Within HSE06, trigonal Mg₆SeS₂Te₃ (P31m) (ε_biax = +1% in the (0001) plane, all other strains zero) is found to have a mean distance to the closest neighbouring atom of 2.572 angstrom, a d_min(Te–first shell) of 2.741 angstrom and a longest Te bond length in the first coordination shell of 2.818 angstrom.
triclinic C₃H₆N₈ (P1̄) (ε_biax = +2% in the (001) plane, all other strains zero) was studied in r2SCAN+D3(BJ), where its mean distance to the closest neighbouring atom equals 1.165 angstrom, its d_min(C–first shell) equals 1.306 angstrom and its longest C bond length in the first coordination shell equals 1.389 angstrom.
orthorhombic Mg₃GaSn₄ (Pmmm) (ε_biax = +1% in the (001) plane, all other strains zero) was studied in r2SCAN, where its mean distance to the closest neighbouring atom equals 3.148 angstrom, its d_min(Ga–first shell) equals 3.148 angstrom and its longest Ga bond length in the first coordination shell equals 3.246 angstrom.
orthorhombic CuC₂N₃ (Pnma) (ε_biax = +2% in the (001) plane, all other strains zero) was studied in r2SCAN, where its mean distance to the closest neighbouring atom equals 1.296 angstrom, its d_min(Cu–first shell) equals 1.806 angstrom and its longest Cu bond length in the first coordination shell equals 1.809 angstrom.
tetragonal PrAgAl₃ (I4mm) (ε_biax = +1.5% in the (100) plane, all other strains zero) was studied in PBEsol, where its mean distance to the closest neighbouring atom equals 2.682 angstrom, its d_min(Pr–first shell) equals 3.195 angstrom and its longest Pr bond length in the first coordination shell equals 3.676 angstrom.
Within r2SCAN, alpha-Sr2VO4 (I4/mmm) (+1.5% biaxial strain in the (001) plane, other dimensions held) is found to have a mean distance to the closest neighbouring atom of 2.117 angstrom, a d_min(Sr–first shell) of 2.524 angstrom and a longest Sr bond length in the first coordination shell of 2.730 angstrom.
Within r2SCAN, tetragonal Cd₂PbS₃ (I4/mmm) (lattice parameters set to Cd₂HgS₃ values) is found to have a mean distance to the closest neighbouring atom of 2.682 angstrom and an average nearest-neighbor distance at the 6-coordinate Pb site of 2.776 angstrom.
cubic Li₃BiO₄ (I4̄3m) (lattice parameters set to Li₃NbO₄ values) was studied in HSE06, where its mean distance to the closest neighbouring atom equals 1.927 angstrom and its average nearest-neighbor distance at the 3-coordinate Bi site equals 1.972 angstrom.
wurtzite InAs (+4.5% shear deformation between [0001] and [11̄00]) was studied in r2SCAN, where its mean distance to the closest neighbouring atom equals 2.636 angstrom, its d_min(As–first shell) equals 2.634 angstrom and its longest As bond length in the first coordination shell equals 2.656 angstrom.
Within HSE06, CuAu-ordered CuInS₂ (P4̄m2) (ε = +1% along [110], all other strain components zero) is found to have a mean distance to the closest neighbouring atom of 2.383 angstrom, a d_min(S–first shell) of 2.349 angstrom and a longest S bond length in the first coordination shell of 2.483 angstrom.
Within r2SCAN, cubic Re₃Si (Fm3̄m) (lattice parameters set to Ti₃Si values) is found to have a mean distance to the closest neighbouring atom of 2.718 angstrom and an average nearest-neighbor distance at the 8-coordinate Re site of 2.718 angstrom.
Within r2SCAN+rVV10, monoclinic Sn₂Pt₂S₃Se₅ (Pm) (lattice parameters set to Ti₂Pt₂S₃Se₅ values) is found to have a mean distance to the closest neighbouring atom of 2.509 angstrom and an average nearest-neighbor distance at the 6-coordinate Sn site of 2.621 angstrom.